With PET-OMat-S (machine-learned potential), we obtain for Sc₃TlIn₂Te₆ (C2/m, monoclinic) a VRH shear modulus G of 20.54 GPa, a Young's modulus (Voigt–Reuss–Hill average) of 50.83 GPa, a frequency of the highest optical mode at Γ in the computed cell of 227.5 cm-1, an energy of mixing ΔE_mix (reference states: ScInTe₂ and ScTlTe₂, both in space group R3̄m) of 0.985 meV per atom, a VRH Poisson's ratio of 0.237 and an isotropic aggregate VP of 3.190 km s⁻¹.
With HSE, we obtain for ZnIn₄As₄S (R3m, rhombohedral) a calculated band gap Eg of 0.5 eV.
Calculations on Ag₂Cu₂TiS₄ (I4̄2m, tetragonal) with HSE yield an E_f of -0.7 eV atom⁻¹.
Calculations on Pb₄SnS₃TeSe (Imm2, orthorhombic) with HSE yield a volume per atom of 29 A^3/atom.